DFT results

Q: What does PET-OMat-S (machine-learned potential) give for Mn3Ni [Pm-3n]?
A: The frequency of the lowest Γ-point optical mode (negative values denote imaginary frequencies) is 144.7 cm⁻¹.